Simulation summary

Within r2SCAN, the Σ67 (337)[1-10] symmetric tilt grain boundary in rock-salt ZrN (remark: not checked against measurements; a lower structure may exist; may depend on the cell's size) is found to have a work of separation to the crystal's plain, relaxed faces of 2.69 J/m². the (21-33) twin boundary in hcp Hf was studied in r2SCAN (remark: not checked against measurements; may depend on the cell's size), where its work of separation to the crystal's plain, relaxed faces equals 3.30 J/m². Within r2SCAN, the (11-22) twin boundary in WC-type MoP (remark: not checked against measurements) is found to have a work of separation to the crystal's plain, relaxed faces of 3.21 J/m² and a work of cleaving the perfect crystal on the boundary's planes of 4.33 J/m². the Σ73 (830)[001] symmetric tilt grain boundary in fcc Al was studied in r2SCAN (remark: not checked against measurements), where its work of separation to the crystal's plain, relaxed faces equals 1.64 J/m² and its work of cleaving the perfect crystal on the boundary's planes equals 2.33 J/m². the Σ29 (423)[11-2] symmetric tilt grain boundary in rock-salt TiN was studied in r2SCAN (remark: not checked against measurements), where its work of separation to the crystal's plain, relaxed faces equals 3.68 J/m² and its work of cleaving the perfect crystal on the boundary's planes equals 6.18 J/m². the Σ35 (513)[11-2] symmetric tilt grain boundary in fcc Ag was studied in r2SCAN (remark: not checked against measurements), where its work of separation to the crystal's plain, relaxed faces equals 1.74 J/m² and its work of cleaving the perfect crystal on the boundary's planes equals 2.19 J/m². Within r2SCAN, the Σ7 (111) twist grain boundary in fluorite CoSi2 (remark: not checked against measurements; may include another fault beside the boundary; a lower structure may exist) is found to have a work of separation to the crystal's plain, relaxed faces of 2.16 J/m². Within r2SCAN, the Σ13 (111) twist grain boundary in fcc Cu (remark: not checked against measurements) is found to have a work of separation to the crystal's plain, relaxed faces of 2.75 J/m² and a work of cleaving the perfect crystal on the boundary's planes of 3.16 J/m². the Σ5 (110)/(7-10)[001] asymmetric tilt grain boundary in diamond-cubic Si was studied in r2SCAN (remark: not checked against measurements), where its work of separation to the crystal's plain, relaxed faces equals 2.86 J/m² and its work of cleaving the perfect crystal on the boundary's planes equals 3.30 J/m². Within r2SCAN, the (21-33) TB in WC (WC type) (remark: not checked against measurements) is found to have a work of separation to the crystal's plain, relaxed faces of 4.68 J/m² and a work of cleaving the perfect crystal on the boundary's planes of 8.54 J/m². Within r2SCAN, the Σ5 (310)[001] symmetric tilt grain boundary in rutile TiO2 (remark: not checked against measurements; may depend on the cell's size) is found to have a work of separation to the crystal's plain, relaxed faces of 1.59 J/m². the Σ3 (110) twist grain boundary in bcc Nb was studied in r2SCAN (remark: not checked against measurements), where its work of separation to the crystal's plain, relaxed faces equals 4.20 J/m² and its work of cleaving the perfect crystal on the boundary's planes equals 4.45 J/m². the HfN (B1) Σ17[001](410) STGB was studied in r2SCAN (remark: not checked against measurements), where its work of separation to the crystal's plain, relaxed faces equals 1.99 J/m² and its work of cleaving the perfect crystal on the boundary's planes equals 3.99 J/m². the Σ7 (111) twist grain boundary in rock-salt MgO was studied in r2SCAN (remark: not checked against measurements), where its work of separation to the crystal's plain, relaxed faces equals 10.00 J/m² and its work of cleaving the perfect crystal on the boundary's planes equals 11.49 J/m². Within r2SCAN, the Σ13 (111) twist grain boundary in fcc Ir (remark: not checked against measurements) is found to have a work of separation to the crystal's plain, relaxed faces of 4.14 J/m² and a work of cleaving the perfect crystal on the boundary's planes of 5.06 J/m². the Σ99 (7 7 10)[1-10] symmetric tilt grain boundary in bcc W was studied in r2SCAN (remark: not checked against measurements), where its work of separation to the crystal's plain, relaxed faces equals 5.24 J/m² and its work of cleaving the perfect crystal on the boundary's planes equals 7.80 J/m². the Σ5 (790)/(11 -3 0)[001] asymmetric tilt grain boundary in bcc Ta was studied in r2SCAN (remark: not checked against measurements), where its work of separation to the crystal's plain, relaxed faces equals 3.84 J/m² and its work of cleaving the perfect crystal on the boundary's planes equals 5.42 J/m². Within r2SCAN, the Σ25 (430)[001] symmetric tilt grain boundary in diamond-cubic Ge (remark: not checked against measurements; may depend on the cell's size) is found to have a work of separation to the crystal's plain, relaxed faces of 1.82 J/m². Within r2SCAN, (20-21)[1-210] symmetric tilt grain boundary in hcp Ti (remark: not checked against measurements; r2SCAN puts another bulk phase lower) is found to have a work of separation to the crystal's plain, relaxed faces of 3.67 J/m². the (021) twin boundary in m-HfO2 was studied in r2SCAN (remark: not checked against measurements), where its work of separation to the crystal's plain, relaxed faces equals 3.03 J/m² and its work of cleaving the perfect crystal on the boundary's planes equals 4.30 J/m². the Σ67 (337)[1-10] symmetric tilt grain boundary in diamond-cubic C was studied in r2SCAN (remark: not checked against measurements; a lower structure may exist), where its work of separation to the crystal's plain, relaxed faces equals 8.24 J/m². Within r2SCAN, (1 1 -2 11)[1-100] symmetric tilt grain boundary in hcp Ru (remark: not checked against measurements) is found to have a work of separation to the crystal's plain, relaxed faces of 4.35 J/m² and a work of cleaving the perfect crystal on the boundary's planes of 6.46 J/m².